{"compound": "monoclinic Hf₃PtS₄Te₄", "space_group": "P2/m, no. 10", "method": "r2SCAN+rVV10", "density of states within about 0.4 eV of the Fermi level [states/eV per atom]": 0.259}
{"compound": "trigonal NaSrSbCl₆", "space_group": "P312, no. 149", "method": "DFT-PBEsol", "hole mass (harmonic mean over directions) [m_e]": 1.322, "shear modulus (Hill average) [GPa]": 6.58, "Young's modulus (Hill average) [GPa]": 17.55, "elastic constant C11 [GPa]": 32.34, "elastic constant C12 [GPa]": 18.77}
{"compound": "hexagonal Cu₂Co₃In₃", "space_group": "P-62m, no. 189", "method": "DFT-PBEsol", "density of states within about 0.2 eV of the Fermi level [states/eV per atom]": 1.158, "spin polarisation near the Fermi level [%]": -64.87, "largest spin moment on one atom [μB]": 1.039}
{"compound": "orthorhombic Ti₂NbCo₈Al", "space_group": "Fmmm, no. 69", "system": "under biaxial strain of +1% in the (001) plane", "method": "DFT-r2SCAN", "volume [Å³ per atom]": 11.8}
{"compound": "wurtzite zinc selenide", "method": "DFT-HSE06", "calculated band gap [eV]": 2.48, "expt.": "band gap = 2.8 eV (wurtzite, 0 K, direct)"}
{"compound": "Au6Si", "space_group": "R-3m", "method": "DFT (LDA)", "formation energy [eV per atom]": 0.08}
{"compound": "orthorhombic MnCo₄Al₂Ga", "space_group": "Pmmm, no. 47", "method": "r2SCAN+rVV10", "remark": "doubtful", "density of states within about 0.2 eV of the Fermi level [states/eV per atom]": 0.333, "spin polarisation near the Fermi level [%]": 46.35, "largest spin moment on one atom [μB]": 3.303}
{"compound": "tetragonal In₂O₂Te", "space_group": "I4/mmm, no. 139", "method": "SCAN+rVV10", "density of states within about 0.2 eV of the Fermi level [states/eV per atom]": 0.183}